Calculated properties

Compound; Symmetry; Theory; Remark; me* [m_e]
Al₃As₂Sb; #119; WC; doubtful; 0.12
PbZn₃S₄; #215; GLLB-SC; -; 0.31
RaAl₂Br₆; #146; r2SCAN+D3(BJ); -; 1.85
Zn₂HgSbI₃; #6; GGA-PBEsol; doubtful: the gap is so narrow that the bands may be inverted; 0.08
CsRbZnSe; #216; WC; -; 0.29
ScAlB2N4; Pm; mTASK; -; 1.67
Ac2AlInTe4; Pm; r2SCAN+SOC; -; 0.39
Cd3InGa2Sb3S3; Cm; HISS+SOC; -; 0.14
La₃H₂FCl₆; #8; HSE06+D3(BJ); -; 0.99
CdInPTe; R3m; LMBJ; -; 0.10
KAuCdS₂; #13; GGA-PBEsol; -; 0.40
ZnCd3Te4; P3m1; TM; -; 0.10
WMo₂SSe₅; #8; BEEF-vdW; doubtful; 0.76
CsCdSbCl₆; #149; r2SCAN+D3(BJ)-ATM; doubtful; 1.40
Hg2Mg3S3Te2; R3m; HISS; -; 0.17
CsMgCuSe₂; #67; GGA-PBEsol; -; 0.37